DFT results

Mg3MnCoNi (space group F-43m), (110) surface; r2SCAN meta-GGA; surface energy γ: 1.42 J/m^2